Computed values

crystal & space group & method & result \\
\hline
Ag$_{7}$AuGa$_{2}$Sb & #8 & PBEsol & mean interatomic distance between gold and its 8 nearest neighbouring atoms 2.854 angstrom; mean interatomic distance between silver and its 8 nearest neighbouring atoms 2.866 angstrom \\
BaMg$_{6}$Ag$_{2}$Au$_{2}$ & #38 & r²SCAN & mean interatomic distance between gold and its 8 nearest neighbouring atoms 2.837 angstrom \\